[HSE06] wurtzite GaN, Ge substituting for N (Ge_N), ground-state structure at each charge state q (remark: not checked against measurements): lowest principal value of the force dipole tensor at defect charge q = +1, Fermi level at the top of the valence band (positive when it dilates the crystal) = 19.9 eV, intermediate principal component of the defect elastic dipole in charge state +1, Fermi energy at the valence-band maximum, positive for a defect that expands the host = 19.9 eV, most positive principal value of the elastic dipole tensor for charge state +1, Fermi level pinned at the VBM (positive for an expansive defect) = 27.2 eV
[HSE06] wurtzite ZnO (P63mc, no. 186), Cu substituting for Zn complexed with an O-site vacancy (Cu_Zn–V_O), ground-state structure at each charge state q (remark: not checked against measurements): lowest principal value of the force dipole tensor at defect charge q = +1, Fermi level at the top of the valence band (positive when it dilates the crystal) = 8.3 eV, intermediate principal component of the defect elastic dipole in charge state +1, Fermi energy at the valence-band maximum, positive for a defect that expands the host = 10.5 eV, most positive principal value of the elastic dipole tensor for charge state +1, Fermi level pinned at the VBM (positive for an expansive defect) = 12.2 eV
[r2SCAN] wurtzite AlN (P63mc), Sr on Al's site, in its lowest form at each charge (remark: not checked against measurements): lowest principal value of the force dipole tensor at defect charge q = -1, Fermi level at the top of the valence band (positive when it dilates the crystal) = 13.8 eV, intermediate principal component of the defect elastic dipole in charge state -1, Fermi energy at the valence-band maximum, positive for a defect that expands the host = 27.2 eV, most positive principal value of the elastic dipole tensor for charge state -1, Fermi level pinned at the VBM (positive for an expansive defect) = 27.2 eV
[HSE06] β-SiC, Cl interstitial defect (Cl_i), ground-state configuration along the migration path (remark: a rival form or path lies close; not checked against measurements): lowest principal value of the force dipole tensor at defect charge q = +1, Fermi level at the top of the valence band (positive when it dilates the crystal) = 10.0 eV, intermediate principal component of the defect elastic dipole in charge state +1, Fermi energy at the valence-band maximum, positive for a defect that expands the host = 13.6 eV, most positive principal value of the elastic dipole tensor for charge state +1, Fermi level pinned at the VBM (positive for an expansive defect) = 51.6 eV
[HSE06] cuprite (Cu2O), N substituting for O (N_O), ground-state structure at each charge state q (remark: the supercell may bias an open shell's anisotropy; not checked against measurements): minimum principal component of the elastic dipole tensor for q = 0 (positive = expansive) = -2.3 eV, second-largest principal component of the elastic dipole tensor for charge state 0 (positive if the defect expands the lattice) = -0.7 eV, largest eigenvalue of the defect force-dipole tensor at charge 0 (positive when the defect expands the lattice) = -0.6 eV
[r2SCAN] cubic BN, W interstitial defect (W_i), ground-state configuration along the migration path (remark: a rival form or path lies close; not checked against measurements): lowest principal value of the force dipole tensor at defect charge q = +2, Fermi level at the top of the valence band (positive when it dilates the crystal) = 26.2 eV, intermediate principal component of the defect elastic dipole in charge state +2, Fermi energy at the valence-band maximum, positive for a defect that expands the host = 43.1 eV, most positive principal value of the elastic dipole tensor for charge state +2, Fermi level pinned at the VBM (positive for an expansive defect) = 119.6 eV
[HSE06] α-Al2O3 (R-3c, no. 167), C substituting for Al (C_Al), ground-state structure at each charge state q (remark: the supercell may bias an open shell's anisotropy; not checked against measurements): minimum principal component of the elastic dipole tensor for q = 0 (positive = expansive) = -5.4 eV, second-largest principal component of the elastic dipole tensor for charge state 0 (positive if the defect expands the lattice) = -5.4 eV, largest eigenvalue of the defect force-dipole tensor at charge 0 (positive when the defect expands the lattice) = 9.1 eV
[HSE06] InGaZnO4 (P2/m, no. 10), N substituting for O complexed with W substituting for In (N_O–W_In), ordered cation distribution, stable (not metastable) configuration for each charge state (remark: not checked against measurements): lowest principal value of the force dipole tensor at defect charge q = +2, Fermi level at the top of the valence band (positive when it dilates the crystal) = -5.9 eV, intermediate principal component of the defect elastic dipole in charge state +2, Fermi energy at the valence-band maximum, positive for a defect that expands the host = -1.0 eV, most positive principal value of the elastic dipole tensor for charge state +2, Fermi level pinned at the VBM (positive for an expansive defect) = 13.2 eV
[RPBE] Nb (Im-3m), Cu on Nb's site next to a vacancy of Nb, in the lowest form on its migration path (remark: the same calculation in PBEsol missed its lab check): P_min, lowest principal value of the elastic dipole tensor P_ij (P > 0 for expansion) = -14.5 eV, second-largest principal component of the elastic dipole tensor (positive if the defect expands the lattice) = -14.5 eV, P_1 (elastic dipole principal values ordered P_1 ≥ P_2 ≥ P_3, positive for dilatation of the crystal) = -12.2 eV
[DD-r2SCAN] monoclinic HfO2 (P21/c, no. 14), Ca substituting for Hf (Ca_Hf), ground-state structure at each charge state q (remark: a doubtful state; not checked against measurements): minimum principal component of the elastic dipole tensor for q = 0 (positive = expansive) = 0.6 eV, second-largest principal component of the elastic dipole tensor for charge state 0 (positive if the defect expands the lattice) = 9.8 eV, largest eigenvalue of the defect force-dipole tensor at charge 0 (positive when the defect expands the lattice) = 17.9 eV
[r2SCAN] C54-TiSi2, Nb substituting for Ti complexed with a Ti-site vacancy (Nb_Ti–V_Ti), ground-state configuration along the migration path (remark: a rival form or path lies close; not checked against measurements): P_min, lowest principal value of the elastic dipole tensor P_ij (P > 0 for expansion) = -3.6 eV, second-largest principal component of the elastic dipole tensor (positive if the defect expands the lattice) = -0.6 eV, P_1 (elastic dipole principal values ordered P_1 ≥ P_2 ≥ P_3, positive for dilatation of the crystal) = -0.3 eV
[HSE06] monoclinic ZrO2, Sn substituting for Zr (Sn_Zr), ground-state structure at each charge state q (remark: not checked against measurements): lowest principal value of the force dipole tensor at defect charge q = -2, Fermi level at the top of the valence band (positive when it dilates the crystal) = 12.3 eV, intermediate principal component of the defect elastic dipole in charge state -2, Fermi energy at the valence-band maximum, positive for a defect that expands the host = 16.7 eV, most positive principal value of the elastic dipole tensor for charge state -2, Fermi level pinned at the VBM (positive for an expansive defect) = 24.2 eV
[r2SCAN] MnP-type NiSi (Pnma, no. 62), antisite Si on the Ni sublattice (Si_Ni) (remark: not checked against measurements): P_min, lowest principal value of the elastic dipole tensor P_ij (P > 0 for expansion) = 3.8 eV, second-largest principal component of the elastic dipole tensor (positive if the defect expands the lattice) = 6.2 eV, P_1 (elastic dipole principal values ordered P_1 ≥ P_2 ≥ P_3, positive for dilatation of the crystal) = 11.0 eV
[HSE06] diamond cubic Si, substitutional Al dopant complexed with a substitutional B dopant (Al_Si–B_Si), ground-state structure at each charge state q (remark: the pair may not be bound): lowest principal value of the force dipole tensor at defect charge q = -2, Fermi level at the top of the valence band (positive when it dilates the crystal) = -8.2 eV, intermediate principal component of the defect elastic dipole in charge state -2, Fermi energy at the valence-band maximum, positive for a defect that expands the host = -8.2 eV, most positive principal value of the elastic dipole tensor for charge state -2, Fermi level pinned at the VBM (positive for an expansive defect) = -7.3 eV
[HSEsol] cubic BAs, B-site vacancy complexed with a H interstitial defect (V_B–H_i), ground-state structure at each charge state q (remark: not checked against measurements): lowest principal value of the force dipole tensor at defect charge q = -2, Fermi level at the top of the valence band (positive when it dilates the crystal) = 0.2 eV, intermediate principal component of the defect elastic dipole in charge state -2, Fermi energy at the valence-band maximum, positive for a defect that expands the host = 2.6 eV, most positive principal value of the elastic dipole tensor for charge state -2, Fermi level pinned at the VBM (positive for an expansive defect) = 2.6 eV
[r2SCAN] zinc-blende SiGe (F-43m), Rh on Si's site, an ordered alloy, in its lowest form at each charge (remark: the same atoms are lower as another defect; not checked against measurements): minimum principal component of the elastic dipole tensor for q = 0 (positive = expansive) = -3.7 eV, second-largest principal component of the elastic dipole tensor for charge state 0 (positive if the defect expands the lattice) = -2.8 eV, largest eigenvalue of the defect force-dipole tensor at charge 0 (positive when the defect expands the lattice) = 4.9 eV